attack of aqueous HF on Si(GeH3)(SiH3)(OH)–H (molecular model of SiGe) with Si–H bond rupture, plus 3 explicit H2O, etchant conc. 1 M, proceeding associatively by LC-ωPBE-D3(BJ)/SMD//B3LYP-D4 (remark: this method missed its lab check; the change with temperature is unreliable) → log10 of the Eyring rate per bond in s⁻¹ (80 °C, 1 mol/L of etchant) 1.0
aqueous cleavage of the Sb-O bond of Sb(OH)2-OSb(OH)2 (a cluster model of the native oxide of a III-V compound of Sb) by H2O2 (keeping its O-O bond), plus 3 explicit H2O, etchant conc. 1 M, proceeding associatively by PBE0-D3(BJ)/SMD//B3LYP-D4 (remark: this method missed its lab check; the change with temperature is unreliable) → log10 of the Eyring rate per bond in s⁻¹ (80 °C, 1 mol/L of etchant) 2.0